Computed values

- GaLaTeO6 [No. 149]: HSE06 calculated least direct gap 5.29 eV, calculated band gap with spin-orbit coupling 5.15 eV
- Be4Te3Se [I-42m]: r2SCAN+rVV10 bulk modulus 65 GPa
- ScLa3O6 [No. 148]: HSE06 net moment 0.0 μB per atom
- D023-ZrGa3 [I4/mmm]: LDA net moment 0.0 μB per atom
- ordered Mg0.75Cd0.25O [No. 221]: HSE06 calculated band gap 2.7 eV
- SnSc2Te4 [No. 166]: r2SCAN+rVV10 net moment 0.0 μB per atom
- Li2WS4 [P-42m]: vdW-DF-cx net moment 0.0 μB per atom
- chalcopyrite GaAgSe2 [No. 122]: r2SCAN with independent particles and HSE06's gap, at long wavelengths long-wave birefringence by independent particles 0.031, long-wave refractive index by independent particles 2.67 [experiment: size of the birefringence 0.033 (single crystal, negative uniaxial), refractive index 2.57 (chalcopyrite)]